{"compound": "Hf4InB2P", "space_group": "P-6m2", "method": "PBEsol", "ΔHf [eV per atom]": -0.70}
{"compound": "ordered In0.5Al0.25Ga0.25P0.75As0.25", "space_group": "Cm", "system": "-1% biaxial strain parallel to (010)", "method": "PBEsol", "remark": "without LO-TO splitting", "ω_max(Γ) [cm^-1]": 405}
{"compound": "ordered Ga0.5Al0.5Bi", "space_group": "I-42d", "method": "HSEsol", "calculated band gap [eV]": 0.00}
{"compound": "Ca2PtGaO6", "space_group": "R-3", "method": "MACE-MPA-0 (machine-learned potential)", "volume per atom [Å3/atom]": 11.8}
{"compound": "MgPb2Br5Cl", "space_group": "Cm", "method": "HSE06", "calculated band gap [eV]": 3.94}
{"compound": "KLaO2", "space_group": "P63/mmc", "method": "MACE-MPA-0 (machine-learned potential)", "Voigt–Reuss–Hill shear modulus [GPa]": 33.13, "VRH Young's modulus [GPa]": 84.60, "C11 [GPa]": 151.8, "C12 [GPa]": 52.25, "C13 [GPa]": 18.95, "C33 [GPa]": 104.1}
{"compound": "molybdenum(III) chloride", "space_group": "R-3c", "method": "RPA@r²SCAN", "remark": "not the ground state", "ΔHf [eV per atom]": -0.93, "measured": "MoCl3 (monoclinic): formation enthalpy = -393 kJ/mol, or -1.02 eV/atom (298 K)"}
{"compound": "ordered Ba0.8Ca0.2Te", "space_group": "I4/mmm", "system": "+1.6% biaxial strain parallel to (110)", "method": "r2SCAN", "remark": "without LO-TO splitting", "ω_max(Γ) [cm^-1]": 155}
{"compound": "ordered Ta0.5Nb0.5W2Mo", "space_group": "P-4m2", "method": "PBEsol", "C33 [GPa]": 489.4, "C44 [GPa]": 106.9, "Poisson's ratio (Hill)": 0.306, "polycrystalline longitudinal elastic wave velocity vl [km/s]": 5.352, "isotropic aggregate VS [km/s]": 2.829, "Debye temperature from elastic constants [K]": 373.8}
{"compound": "WTi5", "space_group": "R32", "method": "PBEsol", "remark": "without LO-TO splitting", "ω_max(Γ) [cm^-1]": 303}
{"compound": "HfTi2InB", "space_group": "P4/mmm", "method": "HISS", "remark": "without LO-TO splitting", "ω_max(Γ) [cm^-1]": 712}
{"compound": "In4BiSb3", "space_group": "I4mm", "system": "under 2 GPa pressure", "method": "LDA", "remark": "without LO-TO splitting", "ω_max(Γ) [cm^-1]": 150}
{"compound": "CuMgZnAlS4", "space_group": "I-4", "method": "HSE06", "remark": "doubtful: it includes the strain energy of another functional's geometry", "E_mix (ref. CuZn2AlS4 and CuMg2AlS4, both I-42m) [meV atom⁻¹]": 0.715}
{"compound": "AlSbO3", "space_group": "R3m", "method": "vdW-DF-C09", "volume per atom [Å3/atom]": 11.2}
{"compound": "Ga3ScO6", "space_group": "R-3", "method": "r²SCAN+D3(BJ)", "static dielectric constant κ": 40.3}
{"compound": "CsY2TlSe4", "space_group": "P-6m2", "system": "uniaxial strain ∥ [0001]: +1%", "method": "optB88-vdW", "volume per atom [Å3/atom]": 30.8}